Calculated properties

Within r²SCAN, MgNi5Sn (P4/mmm) (at the lattice parameters of MgPd5Sn) is found to have a v_t (polycrystal) of 1.860 km s⁻¹ and a θ_D from the mean sound velocity of 239.3 K.

Within WC, InGa2Al3P6 (P3m1) is found to have a v_t (polycrystal) of 3.566 km s⁻¹ and a θ_D from the mean sound velocity of 426.9 K.